Calculated properties

(100) CrPd4Au4 surface [I4/mmm], t_film = 8.4 Å by r²SCAN (remark: not the ground state) -> mean nearest-neighbour (NN) spacing 2.748 Å, film thickness t from the outermost nuclear positions 7.057 Å, minimum interatomic distance 2.719 Å
Ni12ZnSb3 [P4/mmm] by HSE06 -> DOS within ~0.4 eV of EF 0.387 states/eV per atom, GH 82.70 GPa, E_Hill 216.1 GPa, C11 286.5 GPa, C12 128.7 GPa, C13 145.7 GPa